According to GGA-PBEsol, the (11-20) surface of NiAs-type CrTe (space group P63/mmc) (8.1 Å film) has an electronic DOS in a window of about ±0.4 eV centered on the Fermi energy of 0.671 states/eV per atom, a spin polarisation near the Fermi level of 36.56 % and a maximum local spin moment of 3.381 Bohr magnetons.
At the GGA-PBEsol level, MgCdZn2O4 (space group P3m1, No. 156) shows a lowest zone-center optical phonon frequency (negative if imaginary) of 46.07 cm-1.
At the rSCAN level, the 4H-germanium (0001) surface (space group P63/mmc, No. 194) (film thickness: 13.4 Å, termination: H) shows a valence band maximum below the vacuum level of 4.48 eV.
Experimentally, InSe (R3m) has a formation enthalpy of -118 kJ/mol, or -0.6115 eV/atom (rhombohedral, 298 K). At the PBE+D3(BJ) level, γ-indium monoselenide shows a formation energy per atom of -0.48 eV/atom.
According to GGA-PBEsol, the (11-20) surface of HfSiC2 (space group R3m) (6.6 Å film) has a calculated direct gap Eg,dir of 0.863 eV.
According to r²SCAN, the zirconium carbosulfide MAX phase (11-20) surface (5.1 Å thick film) has an electronic DOS in a window of about ±0.2 eV centered on the Fermi energy of 0.392 states/eV per atom.
According to GLLB-SC, a sheet of SbGaSe2Te (remark: doubtful: the gap is so narrow that the bands may be inverted) has a harmonic mean of the directional hole effective masses of 0.329 m_0.
According to GGA-PBE, the (10-10) surface of wurtzite BP (space group P63mc) (5.5 Å film) has a valence band maximum below the vacuum level of 5.47 eV.
At the SevenNet-0 (machine-learned potential) level, BaSrHfSnO6 (space group P2/m, No. 10) shows a bulk modulus B of 149 GPa.
According to GFN1-xTB (tight binding), an As substitutional on Si (AsSi) (site 6 of 6) in CSi3 (space group P3m1, No. 156) (1 of 24 replaced) (remark: doubtful) has an electronic DOS in a window of about ±0.4 eV centered on the Fermi energy of 0.165 states/eV per atom.
According to RPBE, the (001) surface plane of SZO (SrZrO3) (space group Pnma, No. 62) (8.7 Å thick film) has an E_vac − E_CBM of 1.78 eV.
According to GGA-PBEsol, the Pb2Sn4Se3Te3 (110) surface (space group P2/m, No. 10) (7.6 Å thick film) has a valence band maximum below the vacuum level of 4.86 eV.
At the HSE06+D3(BJ) level, the AgGaSbCl (11-20) surface (space group R3m, No. 160) (4.4 Å thick film) shows a valence band maximum below the vacuum level of 5.97 eV.
According to rSCAN, the neutral W vacancy (VW) in WMoSi4 (space group P21/m, No. 11) (periodic cell with 24 atoms) has an electronic DOS in a window of about ±0.4 eV centered on the Fermi energy of 0.090 states/eV per atom.
According to GGA-PBE, the GaAlN2 (100) surface (space group Pmn21, No. 31) (7.9 Å thick film) has an E_vac − E_CBM of 3.61 eV.
According to PBE+D3(BJ), InGaSSe (space group R3m) (remark: without LO-TO splitting) has a highest phonon wavenumber at q = 0 (without LO–TO splitting) of 305 cm-1.
At the PET-OMat-S (machine-learned potential) level, the Fe2CoPd (110) surface (space group P4/mmm, No. 123) (3.9 Å thick film) shows a surface energy of 1.97 J/m².
At the MACE-MPA-0 (machine-learned potential) level, the (11-20) surface of Cd2SSe (space group R3m) (8.6 Å film) shows a surface energy of 0.27 J/m².
At the r²SCAN level, HfV2H4 (space group I41/a, No. 88) shows an electronic DOS in a window of about ±0.4 eV centered on the Fermi energy of 0.430 states/eV per atom.
At the LDA (VWN) level, Cl substituting for Se (next to 3 Hf) in HfTiSe4 (space group P-3m1) (25% Cl) shows an electronic DOS in a window of about ±0.4 eV centered on the Fermi energy of 0.461 states/eV per atom.
At the AM05 level, WHfO4 (space group P-421m) (remark: doubtful: it includes the strain energy of another functional's geometry) shows a formation energy per atom of -2.59 eV/atom.
At the GGA-PBEsol level, the Nb2CrMnP2 (100) surface (space group Pmn21, No. 31) (3.5 Å thick film) shows an electronic DOS in a window of about ±0.2 eV centered on the Fermi energy of 0.846 states/eV per atom, a spin polarisation near the Fermi level of 3.31 % and a maximum local spin moment of 0.873 Bohr magnetons.
Experiment gives Al (Fm-3m) a mean surface energy of 0.98 J/m² (solid-vapor surface). According to GGA-PBE, the hcp aluminum (10-10) surface (space group P63/mmc, No. 194) (9.8 Å thick film) has a surface energy of 0.82 J/m².
According to GGA-PBEsol, a (010)-cut slab of TiRuO4 (thickness ≈ 13 Å, indexed as {110} in the underlying tetragonal cell) has a work function φ of 5.61 eV.